First-principles data

| crystal | system | functional | remark | result |
|---|---|---|---|---|
| Sn on Ga's site with added F near the interface of amorphous Al2O3 on amorphous InGaZnO4 | 0.6 Å into the amorphous InGaZnO4 from interface 1 | r2SCAN | one site in one model; not checked against measurements | passivation reaction energy referenced to F2 molecules, with the Fermi level at mid-gap of amorphous InGaZnO4 (negative = exothermic) -1.15 eV; DFT reaction energy of HF passivation with 1/2 H2 by-product, EF at mid-gap in amorphous InGaZnO4 (negative values exothermic) 1.66 eV |
| V_O–2F complex near the interface of a-HfO2 on a-InGaZn4O7 | 1.8 angstroms inside the HfO2 (amorphous) from interface 1 | HISS | one site in one model; the defect moves or rebonds away from this site; a lower structure may be missing; not checked against measurements | passivation reaction energy referenced to F2 molecules, with the Fermi level at mid-gap of amorphous InGaZn4O7 (negative = exothermic) -4.34 eV; passivation reaction energy (negative if exothermic) from 2 HF, releasing H2, Fermi level at mid-gap of amorphous InGaZn4O7 1.74 eV |
| V_O–2F complex near the interface of a-SiO2 on a-InGaZnO4 | 6.4 angstroms inside the InGaZnO4 (amorphous) from interface 1 | r2SCAN | one site in one model; a nearby site is lower; a lower state of another sort isn't counted; a lower structure may be missing; not checked against measurements | passivation reaction energy referenced to F2 molecules, with the Fermi level at mid-gap of amorphous InGaZnO4 (negative = exothermic) -6.28 eV; passivation reaction energy (negative if exothermic) from 2 HF, releasing H2, Fermi level at mid-gap of amorphous InGaZnO4 -0.64 eV |
| F added to a threefold-coordinated Si atom (bonded to three C) near the 4H-SiC(11-20)–SiO2 interface | 0.8 Å on the 4H-SiC side of interface 1 | r2SCAN | one site in one model; the site was built around H, so may be tight; a lower structure may be missing; not checked against measurements | defect passivation energy (products minus reactants) for a molecular F2 reservoir, with EF midway between the VBM and CBM of 4H-SiC -5.62 eV; passivation reaction energy (negative if exothermic) from HF, releasing 1/2 H2 (Fermi level at mid-gap of 4H-SiC) -2.81 eV |
| a Si dangling bond (backed by two Si and one O) with added F near the interface of HfO2/nitrided SiO2 on Si(001) | 0.4 Å into the Si from interface 4, the lower (001) face of Si against SiO2 | HISS | one site in one model; the site was built around H, so may be tight; a lower structure may be missing; not checked against measurements | E(products) − E(reactants) for passivation by atom exchange with molecular F2, with εF at silicon midgap -5.66 eV; defect passivation energy with HF as the reactant and 1/2 H2 as the byproduct (Fermi energy at the center of the silicon bandgap, negative if exothermic) -2.62 eV |
| V_O–2F complex near the interface of a-HfO2 on a-In2O3 | 5.4 angstroms inside the HfO2 (amorphous) from interface 1 | HISS | one site in one model; a nearby site is lower; a lower state of another sort isn't counted; a lower structure may be missing; not checked against measurements | passivation reaction energy referenced to F2 molecules, with the Fermi level at mid-gap of amorphous In2O3 (negative = exothermic) -6.03 eV; passivation reaction energy (negative if exothermic) from 2 HF, releasing H2, Fermi level at mid-gap of amorphous In2O3 0.05 eV |
| an O vacancy with added F near the interface of amorphous Al2O3 on amorphous In3GaZn2O8 | 6.7 Å into the amorphous In3GaZn2O8 from interface 2 | r2SCAN | one site in one model; the defect moves or rebonds away from this site; a lower structure may be missing; not checked against measurements | passivation reaction energy referenced to F2 molecules, with the Fermi level at mid-gap of amorphous In3GaZn2O8 (negative = exothermic) -2.14 eV; DFT reaction energy of HF passivation with 1/2 H2 by-product, EF at mid-gap in amorphous In3GaZn2O8 (negative values exothermic) 0.67 eV |
| N dangling bond (backed by two Si) with added F near the interface of nitrided SiO2 on Si(001) | 2.0 angstroms inside the SiO2 (amorphous) from interface 2 | HISS | one site in one model; the site was built around H, so may be tight; a lower structure may be missing; not checked against measurements | E(products) − E(reactants) for passivation by atom exchange with molecular F2, with εF at silicon midgap -1.31 eV; defect passivation energy with HF as the reactant and 1/2 H2 as the byproduct (Fermi energy at the center of the silicon bandgap, negative if exothermic) 1.73 eV |
| Si dangling bond (backed by two O and one Ge) with added F near the interface of SiO2 on Ge(001) | 1.1 angstroms inside the SiO2 (amorphous) from interface 2 | HSE06 | one site in one model; the site was built around H, so may be tight; a lower structure may be missing; not checked against measurements | E(products) − E(reactants) for passivation by atom exchange with molecular F2, with εF at germanium midgap -4.76 eV; defect passivation energy with HF as the reactant and 1/2 H2 as the byproduct (Fermi energy at the center of the germanium bandgap, negative if exothermic) -1.86 eV |
| O-deficient site (V_O) with added F close to the a-HfO2/a-InGa3Zn2O8 interface | 0.2 angstroms inside the HfO2 (amorphous) from interface 1 | HISS | one site in one model; includes a wider rearrangement of the stack; a lower structure may be missing; not checked against measurements | passivation reaction energy referenced to F2 molecules, with the Fermi level at mid-gap of amorphous InGa3Zn2O8 (negative = exothermic) -2.35 eV; DFT reaction energy of HF passivation with 1/2 H2 by-product, EF at mid-gap in amorphous InGa3Zn2O8 (negative values exothermic) 0.69 eV |
| a Si dangling bond (backed by one Ge, one O and one Si) with added F near the interface of HfO2/SiO2 on Si0.5Ge0.5(001) strained to Si | 0.4 Å into the Si0.5Ge0.5 from interface 4, the lower (001) face of Si0.5Ge0.5 against SiO2 | r2SCAN | one site in one model; the site was built around H, so may be tight; a lower structure may be missing; not checked against measurements | passivation energy ΔE_pass w.r.t. molecular F2 at EF − E_VBM = Eg/2 in Si0.5Ge0.5 (< 0 if exothermic) -5.50 eV; passivation reaction energy (negative if exothermic) from HF, releasing 1/2 H2 (Fermi level at mid-gap of Si0.5Ge0.5) -2.69 eV |
| Si4O5N2 on Si(001) | Si dangling bond (backed by three Si, a centre of the Pb family) with added F near the interface, 0.9 Å into the Si from interface 1 | r2SCAN | one site in one model; the site was built around H, so may be tight; a lower structure may be missing; not checked against measurements | E(products) − E(reactants) for passivation by atom exchange with molecular F2, with εF at silicon midgap -4.43 eV; defect passivation energy with HF as the reactant and 1/2 H2 as the byproduct (Fermi energy at the center of the silicon bandgap, negative if exothermic) -1.61 eV |
| O-deficient site (V_O) with added F close to the a-HfO2/a-In3GaZn2O8 interface | 0.8 angstroms inside the HfO2 (amorphous) from interface 1 | HISS | one site in one model; the defect moves or rebonds away from this site; a lower structure may be missing; not checked against measurements | passivation reaction energy referenced to F2 molecules, with the Fermi level at mid-gap of amorphous In3GaZn2O8 (negative = exothermic) -2.88 eV; DFT reaction energy of HF passivation with 1/2 H2 by-product, EF at mid-gap in amorphous In3GaZn2O8 (negative values exothermic) 0.16 eV |
| O-deficient site (V_O) with added F close to the a-Al2O3/a-InGaZn4O7 interface | 6.4 angstroms inside the InGaZn4O7 (amorphous) from interface 1 | HSE06 | one site in one model; a lower structure may be missing; not checked against measurements | passivation reaction energy referenced to F2 molecules, with the Fermi level at mid-gap of amorphous InGaZn4O7 (negative = exothermic) -3.55 eV; DFT reaction energy of HF passivation with 1/2 H2 by-product, EF at mid-gap in amorphous InGaZn4O7 (negative values exothermic) -0.65 eV |
| O vacancy with added F near the interface of amorphous HfO2 on monolayer MoS2 | 1.1 angstroms inside the HfO2 (amorphous) from interface 1 | HSE06+D3(BJ) | one site in one model; the defect moves or rebonds away from this site; a lower structure may be missing; not checked against measurements | passivation reaction energy (negative if exothermic) exchanging atoms with F2 molecules (Fermi level at mid-gap of monolayer MoS2) -3.49 eV; passivation reaction energy (negative if exothermic) from HF, releasing 1/2 H2 (Fermi level at mid-gap of monolayer MoS2) -0.59 eV |
| Ga dangling bond (backed by two As and one O) with added F near the interface of Al2O3 on cation-terminated In0.5Ga0.5As(001) | 0.4 Å from interface 1 into the In0.5Ga0.5As, whose upper (001) face is cation-terminated and abuts Al2O3 | HISS | one site in one model; the site was built around H, so may be tight; a lower structure may be missing; not checked against measurements | passivation energy ΔE_pass w.r.t. molecular F2 at EF − E_VBM = Eg/2 in In0.5Ga0.5As (< 0 if exothermic) -4.14 eV; passivation reaction energy (negative if exothermic) from HF, releasing 1/2 H2 (Fermi level at mid-gap of In0.5Ga0.5As) -1.10 eV |
| O vacancy with added 2 F near the interface of HfO2 on Si(001) | 0.3 Å into the amorphous HfO2 from interface 1, the upper (001) face of Si against HfO2 | r2SCAN | one site in one model; the defect moves or rebonds away from this site; a nearby site is lower; not checked against measurements | E(products) − E(reactants) for passivation by atom exchange with molecular F2, with εF at silicon midgap -8.77 eV; passivation reaction energy (negative if exothermic) from 2 HF, releasing H2 (Fermi level at mid-gap of Si) -3.13 eV |
| Ge dangling bond with two Ge back bonds and one O back bond near the Ge(001)/GeO2 interface after F addition | in the germanium, 0.8 Å away from interface 1 | r2SCAN | one site in one model; the site was built around H, so may be tight; a lower structure may be missing; not checked against measurements | E(products) − E(reactants) for passivation by atom exchange with molecular F2, with εF at germanium midgap -3.76 eV; defect passivation energy with HF as the reactant and 1/2 H2 as the byproduct (Fermi energy at the center of the germanium bandgap, negative if exothermic) -0.95 eV |
| trivalent germanium center (three Ge-Ge back bonds) plus added fluorine near the (001) Ge/Al2O3 boundary | 0.3 Å below the upper Al2O3/Ge(001) interface (interface 1), in the Ge | HSE06 | one site in one model; includes a wider rearrangement of the stack; the site was built around H, so may be tight; a lower structure may be missing; the passivant also bonds to other atoms; not checked against measurements | E(products) − E(reactants) for passivation by atom exchange with molecular F2, with εF at germanium midgap -3.10 eV; defect passivation energy with HF as the reactant and 1/2 H2 as the byproduct (Fermi energy at the center of the germanium bandgap, negative if exothermic) -0.19 eV |
| an O vacancy with added F near the interface of amorphous Al2O3 on bixbyite In2O3(001) | 7.3 Å into the bixbyite In2O3 from interface 1 | r2SCAN | one site in one model; not checked against measurements | energy change on passivation, with atoms drawn from or returned to molecular F2 and the Fermi energy at the bandgap center of bixbyite-phase In2O3 (negative if energy is released) -4.13 eV; passivation reaction energy (negative if exothermic) from HF, releasing 1/2 H2 (Fermi level at mid-gap of bixbyite In2O3) -1.32 eV |
| O-deficient site (V_O) with added F close to the a-HfO2/a-InGaZnO4 interface | 2.4 angstroms inside the InGaZnO4 (amorphous) from interface 1 | HSE06 | one site in one model; includes a wider rearrangement of the stack; a lower structure may be missing; not checked against measurements | passivation reaction energy referenced to F2 molecules, with the Fermi level at mid-gap of amorphous InGaZnO4 (negative = exothermic) -2.43 eV; DFT reaction energy of HF passivation with 1/2 H2 by-product, EF at mid-gap in amorphous InGaZnO4 (negative values exothermic) 0.48 eV |
| N vacancy with added F near the interface of SiO2 on the polar faces of GaN | 1.3 Å from the SiO2/Ga-face GaN(0001) interface (interface 1), on the GaN side | r2SCAN | one site in one model; the defect moves or rebonds away from this site; includes a wider rearrangement of the stack; its rebonding leaves an atom further out short of a bond; its depth differs with its charge; not checked against measurements | passivation energy ΔE_pass w.r.t. molecular F2 at EF − E_VBM = Eg/2 in GaN (< 0 if exothermic) -3.53 eV; passivation reaction energy (negative if exothermic) from HF, releasing 1/2 H2 (Fermi level at mid-gap of GaN) -0.71 eV |
| O vacancy with added F near the interface of amorphous Al2O3 on β-Ga2O3(-201) | 1.1 angstroms inside the Al2O3 (amorphous) from interface 1 | HISS | one site in one model; a lower structure may be missing; not checked against measurements | passivation reaction energy (negative if exothermic) exchanging atoms with F2 molecules (Fermi level at mid-gap of β-Ga2O3) -4.92 eV; passivation reaction energy (negative if exothermic) from HF, releasing 1/2 H2 (Fermi level at mid-gap of β-Ga2O3) -1.88 eV |
| an N vacancy with added F near the interface of Si3N4 on Si(001) | 0.1 Å into the Si from interface 1 | HSE06 | one site in one model; not checked against measurements | E(products) − E(reactants) for passivation by atom exchange with molecular F2, with εF at silicon midgap -4.91 eV; defect passivation energy with HF as the reactant and 1/2 H2 as the byproduct (Fermi energy at the center of the silicon bandgap, negative if exothermic) -2.00 eV |